Na4Ag2BiAs (Amm2) was studied in r2SCAN meta-GGA, where its electron effective mass m_n* (density of states) equals 0.47 m_0, its effective density of states at the conduction band edge at 300 K equals 8.2e+18 per cm³, its splitting between the lowest and second-lowest conduction bands equals 0.04 eV, its hole eff. mass equals 0.59 m_0, its density of states effective mass of holes equals 0.73 m_0 and its hole effective density of states (Nv) at 300 K equals 1.6e+19 per cm³. Within r2SCAN meta-GGA, Ga3Cm(BO3)4 (R32) is found to have an electron effective mass m_n* (density of states) of 7.1 m_0, an effective density of states at the conduction band edge at 300 K of 4.8e+20 per cm³, an energy separation to the next conduction band of the same spin of 0.01 eV, a spin splitting between the conduction band edges of 0.68 eV, a hole eff. mass of 5.4 m_0 and a density of states effective mass of holes of 6.1 m_0. Within r2SCAN+rVV10, K2TlPaSe4 (P2/m) is found to have an electron effective mass m_n* (density of states) of 12 m_0, an effective density of states at the conduction band edge at 300 K of 1.1e+21 per cm³, a splitting between the lowest and second-lowest conduction bands of 0.03 eV, a hole eff. mass of 0.73 m_0, a density of states effective mass of holes of 0.93 m_0 and a hole effective density of states (Nv) at 300 K of 2.2e+19 per cm³. Within r2SCAN meta-GGA, Rb3CuF5 (P4/mbm) is found to have an electron effective mass m_n* (density of states) of 26 m_0, an effective density of states at the conduction band edge at 300 K of 3.4e+21 per cm³, an energy separation to the next conduction band of the same spin of 0.00 eV, a spin splitting between the conduction band edges of 2.24 eV, a density of states effective mass of holes of 25 m_0 and a hole effective density of states (Nv) at 300 K of 3.1e+21 per cm³. beta-NbO(PO4) (Pnma) was studied in r2SCAN meta-GGA, where its electron effective mass m_n* (density of states) equals 3.5 m_0, its effective density of states at the conduction band edge at 300 K equals 1.6e+20 per cm³, its splitting between the lowest and second-lowest conduction bands equals 0.00 eV, its hole eff. mass equals 2.6 m_0, its density of states effective mass of holes equals 6.1 m_0 and its hole effective density of states (Nv) at 300 K equals 3.8e+20 per cm³. Within r2SCAN meta-GGA, K2YPuO4 (P2/m) is found to have an electron effective mass m_n* (density of states) of 9.5 m_0, an effective density of states at the conduction band edge at 300 K of 7.3e+20 per cm³, an energy separation to the next conduction band of the same spin of 0.14 eV, a density of states effective mass of holes of 15 m_0, a hole effective density of states (Nv) at 300 K of 1.5e+21 per cm³ and a valence-band separation E_v1 − E_v2 within the VBM spin channel of 0.03 eV. Cu2MnO5 (P-1) was studied in r2SCAN+U, where its electron effective mass m_n* (density of states) equals 6.5 m_0, its effective density of states at the conduction band edge at 300 K equals 4.2e+20 per cm³, its energy separation to the next conduction band of the same spin equals 0.03 eV, its hole eff. mass equals 5.7 m_0, its density of states effective mass of holes equals 4.5 m_0 and its hole effective density of states (Nv) at 300 K equals 2.4e+20 per cm³. K2Ti4O9 (C2/m) was studied in r2SCAN meta-GGA, where its electron effective mass m_n* (density of states) equals 5.8 m_0, its effective density of states at the conduction band edge at 300 K equals 3.5e+20 per cm³, its splitting between the lowest and second-lowest conduction bands equals 0.06 eV, its hole eff. mass equals 13 m_0, its density of states effective mass of holes equals 12 m_0 and its hole effective density of states (Nv) at 300 K equals 1e+21 per cm³.